First-principles data

## CoSi (space group P213), free-standing 3.07 nm thick (100) film, 56 atomic layers, both faces Co/Si-terminated and cut 1.32 Å above the next Co/Si layer, 300 K, current along the less conductive in-plane <100> axis, by projection on atomic spheres
r²SCAN results
remark: magnetic here, unlike the bulk, perhaps spuriously; functionals differ widely on its moments
fraction of the ballistic conductance carried by layer 37 from the top (Si): 0.1 %
fraction of the ballistic conductance carried by layer 38 from the top (Co): 2.2 %
fraction of the ballistic conductance carried by layer 39 from the top (Co): 2.7 %
fraction of the ballistic conductance carried by layer 40 from the top (Si): 0.1 %
fraction of the ballistic conductance carried by layer 41 from the top (Si): 0.2 %
fraction of the ballistic conductance carried by layer 42 from the top (Co): 3.2 %

## rutile TiO₂ (space group #136), Sc_Ti
HSE results
remark: less sure for a partly filled d or f shell; the host's gap is unsure; set by a bond between the host's own atoms, which hardly bind the guest; not checked against measurements
E(+1/-1) - E_VBM: 0.45 eV

## reaction SiH₂Cl₂* → SiHCl₂* + H* on Si-terminated tetragonal WSi₂(112) precovered with 9.6 CO per nm², 1.24 nm² cell
r2SCAN+rVV10//rev-vdW-DF2 results
remark: the same calculation in rev-vdW-DF2 missed its lab check on clean surfaces' barriers; the layer has a lower arrangement that the search missed; the surface itself rearranges; counts from the reactant's rearranged layer; the top may be too high, as its layer is in a higher form than the reactant's; the search may have missed a lower arrangement of the layer; may include a further rebuilding of the surface; the layer is metastable; only an estimate, as no saddle converged; it binds differently on the clean surface
transition-state destabilization relative to the clean surface, both energies referenced to the gas (positive = less stable): 1.47 eV

## reaction Ru(Me-amd)2(CO)2* → Ru(Me-amd)2(CO)* + CO* on Ru(0001) precovered with 23.9 B per nm², 1.59 nm² cell, Me-amd: N,N'-dimethylacetamidinate
harmonic transition-state theory on optB88-vdW//rev-vdW-DF2 results
remark: the same calculation in rev-vdW-DF2 missed its lab check on clean surfaces' barriers; the surface itself rearranges; the barrier may be too high, as the path starts above the reactants' lowest state; the search may have missed a lower arrangement of the layer; may be too fast, as any rise to the separated fragments isn't counted
lg(k_fwd/s⁻¹) at 200 °C: -17.4
lg(k_fwd/s⁻¹) at 300 °C: -12.2
lg(k_fwd/s⁻¹) at 400 °C: -8.5

## lone Ca atom on a substrate-free pristine 1T-ZrS₂ single layer
r2SCAN+rVV10 results
remark: this method missed its lab check
depth of the deepest binding site below the free-atom energy (positive if bound): 4.15 eV
lowest-energy-site energy with respect to bulk calcium: -1.91 eV

## Ti (space group #194), Ru_Ti
RPBE on r2SCAN geometries results
remark: not checked against measurements
heat of solution of Ru from bulk ruthenium: -0.39 eV

## Sc-substituted polar orthorhombic ZrO₂ with Sc on 12.5% of cation sites and 3.12% of the O sites vacant to compensate it, clamped to the polar phase's (001) plane at +2% biaxial strain, in its own lowest orientation, one quasi-random Zr28Sc4O62 cell
HSE06 on r2SCAN+rVV10 geometries results
remark: not checked against measurements; the polar phase is strongly distorted
energy relative to the polar orthorhombic Pca2_1 film: -14.0 meV per formula unit

## amorphous ternary oxide containing gallium and zinc in a mole ratio of 2 to 1, O atom (bonded to 2 Ga and 2 Zn; 2.91 Å from the defect) at interstitial H (charge -1; as H on metal; nearest metals Ga at 1.6 Å, Zn at 1.9 Å, Ga at 3.0 Å, Ga at 3.3 Å and Ga at 3.6 Å)
LAK on r2SCAN geometries results
remark: such values missed their lab check; a learned potential made the glass; usually not the lowest form at this charge; includes a lasting rearrangement of the glass
oxygen-17 quadrupolar coupling C_Q: -3.81 MHz